compound	space group	system	theory	remark	result
La3Pd2Ag	R-3c	neutral vacancy on the lanthanum sublattice (VLa), calculated in a cell of 24 atoms	GGA-PBEsol	-	density of electronic states g(E) within roughly 0.4 eV on either side of the Fermi level 0.867 states/eV per atom
MgY2F8	C2/m	-	rVV10	doubtful: it includes the strain energy of another functional's geometry	formation energy from the elements -4.13 eV atom⁻¹
Fe3Pt6Mn2Ni	C2/m	-	MACE-MPA-0 (machine-learned potential)	not the ground state	VRH shear modulus G 75.88 GPa; Hill Young's modulus EH 200.9 GPa; maximum zone-centre phonon frequency ω_max of the modelled cell 238.6 1/cm; mixing energy relative to FePt2Ni and FePt2Mn in the P4/mmm structure 12.67 meV/atom; ν_VRH 0.324; longitudinal acoustic velocity (polycrystalline average) 4.455 km/s
CoNi3Cu2	P4mm	(1 1 0)-oriented surface, film thickness 3.5 Å	LDA	-	net spin moment 0.60 μB per atom
BaPbZr2O6	R3	-	r²SCAN	-	density ρ 6.367 g cm⁻³; nearest-neighbor distance averaged over all atoms 2.160 angstrom; a 5.708 angstrom; unit-cell edge length c 17.27 angstrom; average bond length from Pb to its 3 closest atoms 2.372 angstrom; average bond length from Ba to its 3 closest atoms 2.586 angstrom
BaFeNiP2	Imm2	europium at the barium position (EuBa), on 1 of 6 sublattice sites	PET-OMat-S (machine-learned potential)	-	substitution energy 0.07 eV
La2AuZnSi2	P-6m2	(11-20)-oriented surface, film thickness 10.6 Å	r²SCAN	-	vacuum work function 3.61 eV
ordered Hg0.2Zn0.8S	I-4	-	PBEsol+D3(BJ)	-	calculated maximum gap around the Fermi energy 1.339 eV; calculated electronic gap between occupied and empty levels 1.339 eV
Ca3Zn8In3	C2/m	-	r²SCAN	-	density of electronic states g(E) within roughly 0.4 eV on either side of the Fermi level 0.352 states/eV per atom
Hf2Ti2N3	P-1	neutral Ti interstitial, 35-atom cell, from the pure elements	MS-PBEl	doubtful: it includes the strain energy of another functional's geometry	defect formation energy 6.30 eV
NiAlGe	F-43m	(1 1 0)-oriented surface, film thickness 9.9 Å	HSEsol	-	calculated band gap Eg 0.00 eV
Ga2AlAs3	P31m	(10-10)-oriented surface, film thickness 12.0 Å	r²SCAN	-	calculated band gap Eg 1.51 eV